Calculated properties

Within HSE06 on r2SCAN geometries, an O atom (bonded to 3 In and 1 Zn; 3.52 Å from the defect) at an O vacancy (charge +2; the missing O was bonded to 2 In and 1 Ga; nearest metals Ga at 2.1 Å, In at 2.4 Å, In at 2.8 Å, Ga at 3.5 Å and In at 3.8 Å) in amorphous InGaZnO₄ cooled from the melt at 270 K/ps (remark: such values missed their lab check; a learned potential made the glass; includes a lasting rearrangement of the glass) is found to have a nuclear quadrupole coupling constant C_Q of ¹⁷O of -3.19 MHz.